Simulation summary

## the gas-phase reaction Rh(MeCp)(chd) → Rh(cyclo[CH2CHCHCHCHCH]) + MeCpH, MeCpH: 1-methylcyclopentadiene, chd: 1,3-cyclohexadiene
ωB97M-V//PBE0-D3(BJ) results
remark: this method missed its lab check on main-group barriers; the saddle lies below the separated products
single-step activation enthalpy at 298 K: 310.0 kJ/mol

## the aqueous cleavage of the Si-Si bond of SiH(SiH3)2-SiH3 (a cluster model of silicon) by HF2⁻, 3 further explicit waters, etchant at 1 mol/L, associative path
ωB97M-V/SMD//B3LYP-D4 results
remark: this method missed its lab check; the change with temperature is unreliable
maximum Gibbs energy rise from the reactants or any minimum to a later transition state at 80 °C: 116.7 kJ/mol
log10 of the Eyring rate constant per bond (s⁻¹) at 80 °C and 1 M etchant: -4.4

## (0001) surface of fluorinated α-Al<sub>2</sub>O<sub>3</sub>, 15.3 F atoms/nm², ligand transfer F* + HCOOH → HCOO* + HF, which hands HCOO to a top Al atom (originally bonded to 3 O and 3 F), A = 1.37 nm² per surface cell
r2SCAN+rVV10 results
remark: not checked against measurements
ΔE<sub>ads</sub> before reaction (negative if bound): -0.28 eV

## short-circuited metal-ferroelectric-metal capacitor of P4mm KNbO<sub>3</sub>(001) with SrO-terminated SrNbO<sub>3</sub>(001) as the metal, 17 cation planes with NbO<sub>2</sub> outermost, SrNbO<sub>3</sub> (Pm-3m perovskite) strained to the film's in-plane cell, sharp-interface monodomain model
TASK on r2SCAN+rVV10 geometries results
remark: not checked against measurements; sensitive to the k-mesh; carriers spilled into the film in r2SCAN+rVV10, so barriers and fields reflect a pinned band edge, not the interface; rough, as the potential in the film isn't linear
normal component of the electric field within the film (negative if directed against the polarisation): 0.3 MV/cm